Calculated properties

HSE06 hybrid DFT gives an interface-adjacent As vacancy in the Al2O3/In0.5Ga0.5As(001) heterostructure with a cation-terminated In0.5Ga0.5As surface (depth 7.9 Å into In0.5Ga0.5As from interface 1 (top cation-terminated In0.5Ga0.5As(001)/Al2O3 interface), bonded to 2 Ga and 2 In) (remark: one site in one model; shallow levels aren't counted) a stable charge state across the In0.5Ga0.5As band gap of 1 e.
HSE06 hybrid DFT gives near-interface V_N, SiO2 on the polar faces of Al0.25Ga0.75N (depth 5.9 Å in Al0.25Ga0.75N, interface 2 = N-polar (000-1) Al0.25Ga0.75N meeting SiO2, 2 Al + 2 Ga nearest neighbours) (remark: one site in one model) an integrated spin density in charge state +3 of 0.00 μ_B and a d_min(Al-Ga) across the vacancy, q = +3 of 3.93 Å.
r2SCAN-D4//rev-vdW-DF2 predicts that solid La2(OtBu)2(C5H5)4 (molecular solid in P21/c, primitive cell of 2 formula units, assumed to pack like the corresponding erbium compound) (remark: the same calculation in rev-vdW-DF2 missed its lab check on differences between like compounds; melting and decomposition are ignored; this method overstates metal-organics' vapor pressures, on average over tenfold; a very soft mode may overstate the entropy and pressure) has a log10 of the 25 °C saturation vapor pressure in Pa of -7.3, a log10 of the 200 °C saturation vapor pressure in Pa of 2.1, a log10 of the 250 °C saturation vapor pressure in Pa of 3.6, a log10 of the 300 °C saturation vapor pressure in Pa of 4.9 and a temperature giving 1 Torr saturation vapor pressure over the solid of 474 K.
r2SCAN meta-GGA gives a substitutional Fe impurity at the Al site in rhombohedral perovskite LaAlO3 (spin-polarized, total moment 3 μB at charge state +2 and 2 μB at charge state +1) (remark: the spin is unsure; such barriers missed their lab check, and real ones can be far lower) a classical hole capture barrier at charge +1 from the configuration coordinate diagram of 0.00 eV and a Marcus barrier for valence-band hole capture by the +1 charge state of 0.00 eV.
r2SCAN meta-GGA gives a Zn atom (bonded to 4 O; 3.70 Å from the defect) at an O vacancy with one H 2.3 Å away (charge -1; as H on metal; the missing O was bonded to 1 Ga and 3 Zn; the metals nearest to the vacant site are Zn at 1.3 Å, Ga at 1.5 Å, Zn at 2.0 Å, Zn at 2.4 Å and Zn at 3.5 Å) in gallium zinc oxide (amorphous, 1 Ga per 5 Zn) (remark: not checked against measurements; a learned potential made the glass; metals trap two of the electrons, and in HSE06 such forms are almost never as stable as charge +1; without the cell's charged background, about 0.2 eV higher per unit of positive charge; with the core hole its sign may differ) a ΔEB(Zn 1s, initial state) with respect to the pristine-film Zn average of -0.21 eV and an initial-state ΔBE(Zn 1s) vs. the same atom without the defect of -0.01 eV.
HSE06 on r2SCAN geometries gives an O atom (bonded to 3 In and 1 Zn; 3.04 Å from the defect) at an O vacancy holding one H (charge +1; as H on metal; the missing O was bonded to 2 In, 1 Ga and 1 Zn; nearest metals Ga at 1.7 Å, In at 2.2 Å, In at 2.5 Å, Zn at 2.5 Å and Ga at 3.2 Å) in amorphous In-Ga-Zn-O (In:Ga:Zn = 2:1:3) (remark: such values missed their lab check; a learned potential made the glass) a ¹⁷O QCC (C_Q) of 3.02 MHz.
RPBE//r2SCAN+rVV10 gives the etch step CHF3(g) → CHF2 (on 1 As) + F (on 1 Ga) (CHF3 breaking its C-F bond) on adsorbate-free In0.5Ga0.5As(110) (1.46 nm² surface cell) (remark: not checked against measurements; the alloy is an ordered stand-in) an energy of adsorption before reaction (negative = favourable) of 0.11 eV and a relative energy of the product (separated reactants = 0) of -0.12 eV.
DD-RSH-CAM predicts that a substitutional As impurity at the S site in triclinic ordered GeSe0.25S0.75 (P-1) (atomically ordered alloy, substitution at the 2i Wyckoff site, 3 neighbouring Ge atoms, average site–Ge distance 2.44 Å) has a distance between As and its nearest neighbor Se in the +1 charge state of 2.49 Å, a displacement of As from the lattice site in charge state +1 of 0.62 Å, a distance between As and its nearest neighbor Ge in the 0 charge state of 2.50 Å, a displacement of As from the lattice site in charge state 0 of 0.18 Å, a distance between As and its nearest neighbor Ge in the -1 charge state of 2.53 Å and a displacement of As from the lattice site in charge state -1 of 0.21 Å.
optB88-vdW//rev-vdW-DF2 predicts that the reaction Cu(acac)2(g) + [Al(N(CH3)2)3]2(g) → Cu(s) + 2 Al(N(CH3)2)2(acac)(g) + 2 CH3NCH2(g) + H2(g) (acac: acetylacetonate) (remark: this method missed its lab check, putting depositions too far uphill) has a ZPE-uncorrected reaction energy (electronic energies only) of 0.01 eV, a Gibbs free energy of reaction at 200 °C and 1 bar partial pressure of each gas of -2.77 eV, a Gibbs free energy of reaction at 300 °C and 1 bar partial pressure of each gas of -3.26 eV and a Gibbs free energy of reaction at 400 °C and 1 bar partial pressure of each gas of -3.75 eV.
rev-vdW-DF2 predicts that Pt(CH3)2(CO)2 adsorbed on Si-terminated PtSi(011) (b < a < c) precovered with 5.7 Cl nm⁻² (surface cell area 1.58 nm²) (remark: this method missed its lab check on clean surfaces; the surface itself rearranges; it may split as it lands; it binds differently on the clean surface) has a shift in adsorption energy vs. the clean surface (positive if weaker) of 0.96 eV.
harmonic transition-state theory on r2SCAN+rVV10//rev-vdW-DF2 predicts that I atom transfer from adsorbed AlH2I to the Al-terminated NiAl(100) surface, leaving AlH2* (remark: the same calculation in rev-vdW-DF2 missed its lab check on barriers) has a lg(k_fwd/s⁻¹) at 200 °C of 11.1, a lg(k_fwd/s⁻¹) at 300 °C of 11.3, a lg(k_fwd/s⁻¹) at 400 °C of 11.5, a log10 of the reverse rate constant in s⁻¹ at 300 °C, per site at unit coverages of 8.0 and a log10 of the reactive uptake coefficient per gas-surface collision at T = 300 °C of 0.0.
rev-vdW-DF2 on r2SCAN+rVV10 geometries predicts that the reaction Si-O + HBr → Si-Br + H-O of one molecule with one Si-O bond in fluorosilicate glass (SiOF) with 7% F (modelled as Si36F8O68) (at one 1.62 Å bond picked for a low transition state, with the attacked Si bonded to 1 F and 3 O, and the leaving O to 2 Si at an angle of 133° to the bond) (remark: not checked against measurements; the glass is a bond-switching model) has an energy of the pre-reaction complex relative to the gas-phase molecule and the bare glass of -0.34 eV.
HSE06 on r2SCAN geometries gives an O atom (bonded to 2 In and 2 Zn; to 3 In and 1 Zn without the defect; 2.58 Å from the defect) at an O vacancy holding two H (charge 0; as two H on metals; the missing O was bonded to 4 In; nearest metals In at 2.1 Å, In at 2.2 Å, In at 2.5 Å, In at 2.5 Å and Ga at 3.6 Å) in amorphous In-Ga-Zn oxide (In:Ga:Zn = 3:1:2) (remark: such values missed their lab check; a learned potential made the glass) a ¹⁷O QCC (C_Q) of -3.11 MHz.
r2SCAN meta-GGA gives Mn on the Ti site at the (101) twin boundary in C54 TiSi2 (substituting on the most open Ti site, one solute atom per 0.80 nm², with a the shortest axis and c the longest) (remark: not checked against measurements) a segregation energy from substitutional solution in the TiSi2 bulk (negative when the solute is bound) of 0.05 eV.
r2SCAN meta-GGA gives a single interstitial Ag atom in a-Ru72B28 (initial guess: largest voids, structure relaxed, mean across sites) (remark: a learned potential made the glass) a Bader charge of Ag at rest of 0.02 e, a VB(Ag), relaxed site of 14.5 Å3, a magnetic moment of Ag at its equilibrium site of 0 μ_B and a shortest Ag–X distance (X = any atom), relaxed geometry of 2.36 Å.
r2SCAN meta-GGA predicts that a Zn atom (with a share of the trapped electrons; neighbours O at 1.96, 2.07 and 2.07 Å; nearest metal Zn at 2.75 Å; 1.81 Å from the defect) at an O vacancy with one H 3.3 Å away (charge -1; as H on metal; the missing O was bonded to 2 In and 2 Zn; the metals nearest to the vacant site are In at 1.6 Å, Zn at 1.8 Å, Zn at 2.0 Å, Zn at 2.3 Å and Zn at 3.6 Å) in amorphous In-Ga-Zn oxide (In:Ga:Zn = 5:1:6) (remark: not checked against measurements; a learned potential made the glass; it may ionize in a larger cell; metals trap two of the electrons, and in HSE06 such forms are almost never as stable as charge +1; without the cell's charged background, about 0.2 eV higher per unit of positive charge; with the core hole its sign may differ) has a ΔEB(Zn 1s, initial state) with respect to the pristine-film Zn average of 0.51 eV and an initial-state ΔBE(Zn 1s) vs. the same atom without the defect of 0.57 eV.